DFT results

At the Boltzmann equation in r²SCAN+rVV10 level, InAgTe$_{2}$ (space group I-42d, no. 122) shows an off-diagonal share of the lattice thermal conductivity at 300 K from r2SCAN Boltzmann transport of 5.81 %, a κ$_{lat}$ anisotropy (most conductive over least conductive direction) at T = 300 K in r2SCAN with a dispersion correction of 1.09, a minimum over directions of the lattice thermal conductivity (LTC) at 300 K using r²SCAN with a dispersion correction of 1.54 W/(m K), a mode-averaged phonon linewidth normalized by frequency at 300 K in r2SCAN with van der Waals corrections of 5.0 % and a BTE-calculated mean phonon thermal conductivity κ$_{ph}$ at 300 K using the r²SCAN functional of 1.58 W/(m K). Measurements on it find a thermal conductivity of 0.015 W/(cm K) (chalcopyrite).

At the DFT (r2SCAN) level, NiCuSbS$_{3}$ (space group P2$_{1}$2$_{1}$2$_{1}$, no. 19) shows a density of 5.02 g/cm3, an energy relative to competing phases of -7 meV/atom and an E$_{coh}$ of 3.71 eV atom⁻¹. As measured, it has a density of 4.97 g/cm³ (lapieite).

According to r²SCAN+rVV10, Cd$_{3}$MgSe$_{4}$ (space group I-42m, no. 121) has a magnetic moment per atom of 0.00 μ_B/atom.

At the a photodiode's simulation (drift-diffusion, with HSE06's gap and AMSET on r²SCAN's bands) level, K$_{3}$AgS$_{4}$C$_{4}$N$_{4}$ (space group P2$_{1}$/c, no. 14) shows a photodiode cut-off frequency of 0.21 GHz, a product of 3 dB bandwidth and QE of 0.21 GHz, a saturation photocurrent per unit area of 8.1 A/cm² and a quantum efficiency under 193 nm illumination of 100 %.

At the DFT (r2SCAN) level, the (112) face of W$_{3}$Si$_{4}$ (space group I4/mmm, no. 139) shows a vacuum work function of 4.24 eV.

At the perturbation theory (r²SCAN) level, NbMg$_{2}$N$_{3}$ (space group C2/c, no. 15) shows a high-frequency dielectric constant ε$_{∞}$ used in the AMSET calculation of 6.0.

According to DFT (r2SCAN), the (10-12) face of Al$_{2}$BP$_{3}$O$_{12}$ (space group P6$_{3}$/m, no. 176) has a surface energy σ of 1.07 J/m^2.

According to hybrid DFT (HSE06), defect chalcopyrite CdGa2Te4 (space group I-4) has a calculated lowest direct bandgap of 1.95 eV, a calculated band-gap energy (incl. SOC) of 1.63 eV, a density of 5.49 g/cm3 and an energy relative to competing phases of -17 meV/atom. Experiment gives it a density of 5.77 g/cm³ (defect chalcopyrite).

According to DFT (r2SCAN), the (112) surface of HfZrTi2Sb2 (space group I4mm) has a surface energy σ of 1.30 J/m^2.

At the DFT (r2SCAN) level, τ-boride Ni$_{21}$Hf$_{2}$B$_{6}$ shows a density of 9.55 g/cm3, an energy relative to competing phases of -14 meV/atom, an E$_{coh}$ of 5.47 eV atom⁻¹ and a DOS at the Fermi level of 0.65 per eV per atom.

At the r²SCAN+rVV10 level, the (110) face of PdS$_{2}$Cl$_{6}$ (space group P-1, no. 2) shows a surface energy σ of 0.19 J/m^2.

According to DFT (r2SCAN), Nb$_{2}$ZrC$_{2}$ (space group R-3m, no. 166) has a room-temperature resistivity of 18.1 micro-ohm cm.

According to DFT (r2SCAN), the (310) surface of LiIn5O8 (space group F-43m) has a surface energy σ of 1.11 J/m^2.

According to DFT (r2SCAN), Cu$_{2}$Gd$_{2}$As$_{3}$O (space group P4/nmm, no. 129) has an E$_{form}$ of -1.39 eV atom⁻¹.

According to r²SCAN+rVV10, from the Fermi surface, Ca$_{4}$S$_{3}$ (space group R-3m, no. 166) has a mean free-carrier plasma frequency ω$_{pl}$ of 1.22 eV.

At the derived from AMSET without the carriers' screening of phonons (r²SCAN's bands fitted to HSE06's, with spin-orbit coupling), and from the phonons' Boltzmann equation (r²SCAN) level, Al$_{2}$GaN$_{3}$ (space group Cmc2$_{1}$, no. 36) (temperature: 300) shows a ZT_max (p-type, T = 600 K, κ$_{ph}$ scaled from 300 K) of 0.0102.